Calculated properties

N vacancy in TiN(001)/a-HfO₂/TiN(001), outermost electrode layer at interface 1, site coordinated by 5 Ti, 8.6×10¹³ cm⁻² / LAK (remark: one site in one model; not checked against measurements) / ΔEf at the gate-electrode Fermi level, N₂ molecules as reference: 2.84 eV